Computed values

single Ni adatom on the Cu(111) surface; r²SCAN+rVV10; distance to the nearest Cu atom (at its lowest site): 2.33 Å; height above the clean surface's outermost atom (at its lowest site): 1.80 Å; Bader charge (at its lowest site): 0.11 e; magnitude of its Hirshfeld spin moment (at its lowest site): 1.07 μB; energy in the hcp hollow less that in the fcc hollow: 0.013 eV